First-principles data

r2SCAN+rVV10 gives cubic rocksalt (B1) Zn0.67Mg0.33O with 4.17% strontium substitution on the cation sublattice (stress-free, one quasi-random Zn30Mg16Sr2O48 cell) a Q_Bader(Zn), mean of 1.31 e, a Q_Bader(Mg), mean of 1.75 e, a Q_Bader(Sr), mean of 1.50 e and a Q_Bader(O), mean of -1.47 e.
r²SCAN gives interstitial H near the interface of Si3N4 on the polar faces of GaN (4.9 Å into the GaN from interface 2, the N face, (000-1), of GaN against Si3N4, bonded to 1 N at charge +1, bonded to 3 Ga at charge -1, Fermi level at the VBM of GaN, against H2 molecules) (remark: one site in one model; not checked against measurements) an E_f (q = +1) of -0.80 eV, an E_f (q = 0) of 2.92 eV and an E_f (q = -1) of 4.39 eV.
r2SCAN+rVV10 predicts that a short-circuited VN(001)/BaTiO3(001)/VN(001) heterostructure with BaTiO3 in the tetragonal P4mm phase (16 cation planes thick, ending in TiO2 below and BaO above, rock-salt VN strained to fit the film, abrupt single-domain model, polarized away from the top interface, planes counted from the interface that the polarization points away from) (remark: not checked against measurements) has an out-of-plane component of the cation–anion relative polar displacement for cation layer 13 of 0.10 angstrom, an out-of-plane component of the cation–anion relative polar displacement for cation layer 14 of 0.10 angstrom, an out-of-plane component of the cation–anion relative polar displacement for cation layer 15 of 0.08 angstrom and an out-of-plane component of the cation–anion relative polar displacement for cation layer 16 of 0.05 angstrom.
r2SCAN ΔSCF on r2SCAN+rVV10 geometries gives a surface Hf atom (bonded to 6 O, and to O of the adsorbate; 1.5 Å below the adsorbate-free surface's top heavy atom) beside intact adsorbed HCHO on amorphous HfO2 surface at a coverage of 6.7 OH per nm² (coverage 0.84 per nm²) (remark: its lab check passed, but had no case like this; one small patch, and a learned potential made the glass; at best metastable, as a reacted form is lower; a bond of the surface opens; less sure for a transition metal in a compound) a XPS chemical shift of Hf 4f7/2 from the substrate component of 0.89 eV, a Hf 4f7/2 BE shift from the substrate line (initial-state part only) of 0.60 eV and a core-hole screening contribution to the Hf 4f7/2 BE shift relative to the substrate signal of 0.29 eV.
r2SCAN+rVV10 gives the reaction Si-O + H2S → Si-SH + H-O of one molecule with one Si-O bond in BPSG (Si28B6P4O75 model, Si:B:P = 14:3:2) (at one 1.61 Å bond picked as typical, with the attacked Si bonded to 4 O, and the leaving O to 2 Si at an angle of 150° to the bond, with the molecule beside it, before it reacts) (remark: the glass is a bond-switching model) a distance between the attacked Si and the leaving O of 1.61 angstrom, an interatomic distance from the attacked Si center to the S of the reacting molecule of 4.59 angstrom, a d(S_molecule–H_transferred) of 1.34 angstrom and a distance d(O–H) between the leaving and transferred atoms of 4.03 angstrom.
optB86b-vdW on r2SCAN geometries gives a Nb-on-Ti substitution in Al1 C1 Ti2 [P63/mmc] (remark: not checked against measurements) a solution energy of Nb relative to bulk Nb and bulk Ti of 0.26 eV.
r²SCAN predicts that an O atom (bonded to 4 Zn; 3.07 Å from the defect) (the higher in shift of 2 such) at interstitial H (charge -1; as H on metal; nearest metals Zn at 1.6 Å, Zn at 1.7 Å, Zn at 2.8 Å, Zn at 3.1 Å and Zn at 3.2 Å) in amorphous Ga-Zn oxide (Ga:Zn = 1:5) (remark: not checked against measurements; a learned potential made the glass; usually not the lowest form at this charge; includes a lasting rearrangement of the glass; without the cell's charged background, about 0.2 eV higher per unit of positive charge; with the core hole its sign may differ) has an O 1s BE shift (initial state only) vs. mean O BE of the defect-free film of -0.04 eV and a change in the atom's initial-state O 1s binding energy on introducing the defect of 0.06 eV.
HISS gives Hf replacing Ga near the interface of an amorphous Al2O3 layer on amorphous InGa3Zn2O8 (0.2 Å into the amorphous InGa3Zn2O8 from interface 1, at a site bonded to 4 O) (remark: one site in one model; shallow levels aren't counted) a charge state stable throughout the band gap of amorphous InGa3Zn2O8 of 1 e.
HSE gives Ca on Y's site in orthorhombic YF3 [Pnma] (remark: a lower state may be missing; not checked against measurements) a zero-phonon transition energy for electron capture by the q = 0 defect of 9.18 eV, a d_FC (electron capture, initial charge state 0) of 3.01 eV, a mean phonon energy ħω for electron capture at q = 0 of 58 meV, a Huang–Rhys factor (lower bound) for electron capture in the 0 charge state of 52.1, a classical ΔE_b for nonradiative electron capture at charge 0 of 3.16 eV and a vertical emission energy for radiative electron capture by the 0 state of 6.17 eV.
r2SCAN+rVV10 on rev-vdW-DF2 geometries predicts that an ordered monolayer of the carboxylic acid C7H6O2 (R-COOH → RCOO* + H*, R = phenyl, H* on a surface anion) on bare ZnO(10-10) in the wurtzite structure (2.98 molecules per nm², 1 per cell) (remark: not checked against measurements) has a grafting energy per molecule from the vapour onto the ungrafted surface (favourable when negative) of -2.91 eV.
harmonic transition-state theory on r2SCAN+rVV10//rev-vdW-DF2 gives HCOOH(ads) → HCO(ads) + OH(ads) on Ir(211) at an acac precoverage of 1.6 nm⁻² (1.82 nm² cell, acac: acetylacetonate) (remark: the same calculation in rev-vdW-DF2 missed its lab check on clean surfaces' barriers; the layer has a lower arrangement that the search missed; counts from the reactant's rearranged layer; the top may be too high, as its layer is in a higher form than the reactant's; the search may have missed a lower arrangement of the layer) a log10 of the reverse rate constant in s⁻¹ at 300 °C, per site at unit coverages of -2.5.
ωB97M-V/SMD//B3LYP-D4 gives the aqueous cleavage of the Ge-Si bond of Ge(SiH3)(OH)2-SiH3 (a cluster model of SiGe) by HF2⁻ (6 further explicit waters, etchant at 1 mol/L, associative path) (remark: this method missed its lab check) an E_elec(RC) rel. to isolated reactants of -41.2 kJ mol⁻¹, an electronic energy of adduct IM1 with respect to the separated reactants of -21.9 kJ mol⁻¹, a second-step (Ge–Si bond scission) transition-state electronic energy relative to the reactants at infinite separation of 82.3 kJ mol⁻¹, an electronic energy of the second intermediate (bond cleaved, new group on the central atom) relative to the separated reactants of 79.8 kJ mol⁻¹, a ΔE_elec of the third TS (2 H transfers) relative to the isolated reactants of 93.6 kJ mol⁻¹ and an electronic energy ΔE of the product complex referenced to the free reactants of -62.6 kJ mol⁻¹.
B3LYP-D4/C-PCM gives aqueous-phase scission of the zirconium–oxygen bond in Zr(OH)3-OZr(OH)3 (a molecular model for ZrO2) by HF (4 further explicit waters, etchant at 1 mol/L, a path on which the metal first binds the new group) (remark: this method missed its lab check; the metal has fewer neighbors than in many solids, so may react far more easily than its film; the metal may hold too few waters; ωB97M-V's barriers on metals are below measured ones; forms with a further bridge, which can be much lower, were left out) a ΔG at 25 °C from the lower to the upper of the two points defining the ωB97M-V barrier of 51.1 kJ mol⁻¹.
LAK on r2SCAN geometries gives an O atom (bonded to 1 Ga and 2 Zn; 3.04 Å from the defect) at interstitial H (charge +1; as a hydroxyl; nearest metals In at 2.6 Å, Zn at 2.7 Å, In at 2.8 Å, In at 2.8 Å and Ga at 2.9 Å) in In-Ga-Zn oxide (amorphous, 5:1:6 metal atomic ratio) (remark: such values missed their lab check; a learned potential made the glass) a ¹⁷O NMR quadrupolar coupling parameter C_Q of 3.04 MHz.
r²SCAN predicts that an In atom (neighbours O at 2.07, 2.11, 2.12, 2.12 and 2.17 Å; nearest metal In at 3.17 Å; 1.98 Å from the defect) at an O vacancy (charge +2; the missing O was bonded to 4 In; nearest metals In at 2.0 Å, In at 2.5 Å, In at 2.9 Å, In at 3.0 Å and Zn at 3.2 Å) in amorphous indium zinc oxide with an atomic In:Zn ratio of 5:1 (remark: such values missed their lab check, which had only other elements; a learned potential made the glass; includes a lasting rearrangement of the glass) has a ¹¹⁵In C_Q of 202 MHz and an EFG asymmetry parameter η of 0.45.
r2SCAN with HSE06 band edges gives interstitial Au in ZrSiO4 [I41/amd] (remark: a lower state may be missing; spin-orbit coupling matters here, and is left out; less sure for a partly filled d or f shell; the carriers may be the host's own; the host's gap may be too narrow) a trap level E_t − E_v (2+/+) of 1.69 eV and a trap depth E_c − E_t (2+/+) of 4.75 eV.
r²SCAN predicts that the vacancy-N pair (V_{P}–N_{P}) in gallium(III) phosphide (charge +3) (remark: such values missed their lab check, which had only other elements; one k-point can split like atoms by about 0.3 eV) has an initial-state Ga 2p core-level shift ΔE_B with respect to the perfect crystal for the atom at 4.6 Å from the defect centre of 1.45 eV, an initial-state P 2p BE shift vs. the perfect crystal (avg. of 4 atoms, 5.0 Å from defect center) of 0.59 eV and an initial-state P 2p core-level shift ΔE_B with respect to the perfect crystal for the atom at 5.7 Å from the defect centre of 0.55 eV.
HSE06 on r2SCAN geometries gives an O atom (bonded to 3 In and 1 Zn; 2.69 Å from the defect) at an O vacancy (charge 0; the missing O was bonded to 3 In; nearest metals In at 1.7 Å, In at 2.0 Å, In at 2.3 Å, Ga at 3.0 Å and Ga at 3.5 Å) in amorphous In-Ga-Zn oxide (In:Ga:Zn = 3:2:1) (remark: such values missed their lab check; a learned potential made the glass) a ¹⁷O NMR quadrupolar coupling parameter C_Q of 3.57 MHz.
HSE predicts that substitutional nitrogen (N_O) with additional hydrogen near the a-HfO2/a-In3GaZn2O8 heterointerface (0.5 Å into the amorphous In3GaZn2O8 from interface 1) (remark: one site in one model; not checked against measurements) has a binding energy of H relative to a free H atom (positive if bound), charge state 0 before and after binding of 4.63 eV.
RPBE//r2SCAN+rVV10 predicts that the reaction O-H* + Ti(OEt)4 → O-Ti(OEt)3* + EtOH (first ligand exchange) on hydroxylated anatase TiO2(001) (4.7 terminal OH nm⁻²) (1.28 nm² cell) (remark: not checked against measurements; the path is probably at a poor site) has a reaction energy excluding product desorption (separated reactants to adsorbed products) of 0.56 eV.
r2SCAN+rVV10 predicts that a free-standing (10-10) film of 6 cation layers cut from wurtzite (P63mc) GaN (2×1 cell, bare, doped with 1 In for Ga per 33 Å² cell, dopants in the outermost cation layer) (remark: not checked against measurements; the k-mesh can miss a band edge) has an IP (surface near the dopants) of 5.38 eV, an ionization potential on the side away from the dopants of 5.89 eV, an electron affinity χ on the dopant side of 3.90 eV, an electron affinity (EA) at the face farther from the dopants of 4.41 eV and a calculated bandgap energy (counting any surface states) of 1.48 eV.
HSE06 ΔSCF on r2SCAN+rVV10 geometries gives a C atom (in a molecule with no bond to the surface; bonded to N and 3 C) of intact adsorbed tBuNH2 on amorphous SiO2 surface at a coverage of 4.1 OH per nm² (coverage 0.69 per nm²) (remark: not checked against measurements; one small patch, and a learned potential made the glass; the surface is metastable, as it has a lower form; at best metastable, as a reacted form is lower) a core-level C 1s binding-energy shift (relative to C bonded to N and 3 C in gaseous tBuNH2) of -0.03 eV.
harmonic transition-state theory on r2SCAN+rVV10//rev-vdW-DF2 gives the elementary step Ir(PF3)* → PF3* + Ir* on an Si-terminated IrSi(011) slab (lattice setting b < a < c) carrying 16.5 preadsorbed Si per nm² (1.57 nm² cell) (remark: the same calculation in rev-vdW-DF2 missed its lab check on clean surfaces' barriers; the surface itself rearranges; only an estimate, as no saddle converged) a log10 of the reverse rate constant in s⁻¹ at 300 °C, per site at unit coverages of 9.2.
r²SCAN predicts that the B-Al pair (B_{Si}–Al_{Si}) in disilicon dinitride oxide [Cmc21] (in its lowest form at each charge) (remark: the supercell may bias an open shell's anisotropy; not checked against measurements) has an algebraically smallest eigenvalue of P_ij, the elastic dipole tensor, in the 0 charge state (positive if the crystal expands) of -4.4 eV, a P_2 (q = 0), elastic dipole tensor eigenvalue with P_1 ≤ P_2 ≤ P_3 (positive for expansion) of -0.5 eV and a maximum eigenvalue of the elastic dipole tensor P_ij for q = 0 (positive = expansive) of 0.3 eV.
r2SCAN+rVV10//rev-vdW-DF2 predicts that the dissociation of adsorbed SiH3CH3 into adsorbed SiH2CH3 and H on CH2CHCH2-precovered Co/Si-terminated CoSi(100) (3.4 CH2CHCH2/nm²) (1.17 nm² cell) (remark: the same calculation in rev-vdW-DF2 missed its lab check on clean surfaces' barriers; the layer rearranges into a higher form than its reference, and a lower one may exist; the barrier may be too high, as the path starts above the reactants' lowest state; the slab's lower magnetic state isn't used) has a barrier height from the adsorbed reactant to the transition state of 0.33 eV and a reverse activation barrier from the separately adsorbed products of 0.45 eV.
HSE06 ΔSCF on r2SCAN+rVV10 geometries predicts that a surface In atom (bonded to 3 P, and to N of the adsorbate; 0.1 Å below the adsorbate-free surface's top heavy atom) beside the adsorbed product of the step NH3 → NH2* + H* (NH3 dissociates at a bond to H) on bare (110) face of InP (coverage 0.68 per nm²) (remark: its lab check passed, but had no case like this; its calibration, in a metal, may not carry over; the product may have lower forms) has an E_B(In 3d5/2) (adsorbate-free surface E_vac = 0, calibrated to one experimental line) of 448.83 eV.
RPBE//rev-vdW-DF2 gives the reaction N2O* → N2* + O* on Ru(0001) precovered with 1.3 dmpd per nm² (1.59 nm² cell, dmpd: 2,4-dimethylpentadienyl) (remark: not checked against measurements) an energy change of the surface reaction, each species adsorbed on its own of -2.79 eV.
PBEsol on HSE06 geometries gives a Si-on-B substitution in h-boron nitride (at the measured lattice, charge 0, spin 1/2, about C3v symmetry, nucleus: B with 3 N at 1.45 Å, 3.28 Å from the atom with the most spin, mean of 3 alike) a ¹¹B Fermi contact term A_iso of -0.97 MHz, a b(¹¹B) (A∥ = a + 2b) of 1.02 MHz, a ¹¹B quadrupolar coupling constant C_Q of 3.46 MHz and a ∫(ρ↑ − ρ↓) dV over the atom's Voronoi cell of 0.015 electrons.
PBEsol on HSE06 geometries gives the Se-Bi pair (Se_{Si}–Bi_{Si}) in silicon (charge 0, spin 1/2, about C3v symmetry, nucleus: Si with 4 Si at 2.36 Å, 4.45 Å from the atom with the most spin, mean of 3 alike) (remark: probably depends on the cell's size) a ∫(ρ↑ − ρ↓) dV over the atom's Voronoi cell of 0.002 electrons.
HSE gives an O atom (bonded to 2 Si at 1.55 to 1.70 Å with an angle of 173°; 3.2 Å from the defect's centre; 5.7 Å into the amorphous SiO2 from the interface) at interstitial H (charge -1; 5.1 Å into the amorphous SiO2 from the interface) in a stack of 1.5% biaxially compressed SiO2/Si(001) (remark: one small model of the interface) an IAO partial charge on O in the ground state of -0.93 e.
TASK predicts that C on O's site with added H near the interface of amorphous HfO2 on amorphous InGa3Zn2O8 (1.9 Å into the amorphous InGa3Zn2O8 from interface 1) (remark: one site in one model; the glass itself may hold the carrier; the passivant doesn't stay bonded at the defect; includes a wider rearrangement of the stack; an unsure charge correction; its depth differs with its charge; the same calculation in HSE06 missed its lab check) has a (+7/+5) charge transition level above the a-InGa3Zn2O8 VBM of 2.46 eV.
PBEsol ΔSCF on HSE06 geometries gives an O atom (bonded to 2 Al at 1.94 to 1.96 Å and 2 Ga at 2.01 to 2.07 Å; 4.4 Å from the defect's centre; 0.8 Å into the amorphous Al2O3 from the interface at the Ga face (0001) of GaN) at an N vacancy with added 2 F (charge +1; 1.1 Å into the GaN from the interface at the Ga face (0001) of GaN) in a stack of Al2O3 on (0001)-oriented GaN (remark: atoms' shifts narrowly missed their lab check; one small model of the interface; the glass has partly ordered; includes a wider rearrangement of the stack) a ΔE_B(O 1s) referenced to the average line position inside the a-Al2O3 layer without the defect of -0.49 eV, an initial-state contribution to the O 1s core-level shift relative to the mean line position inside defect-free amorphous Al2O3 of 0.48 eV and a total minus initial-state O 1s BE shift, both measured from the mean line inside the amorphous Al2O3 with the defect absent of -0.97 eV.